Simulation summary

Formula	Symmetry	Functional	Calculated band gap [eV]
Hg2CdZnSeS3	Cm, No. 8	HSE06 hybrid DFT	1.17
Ca5Sn2As6	Pbam, No. 55	HSE06 hybrid DFT	0.55
ScMg2Ni	P4mm, No. 99	r2SCAN meta-GGA	0.00
LiInSeS	P-3m1, No. 164	HSE06 hybrid DFT	1.88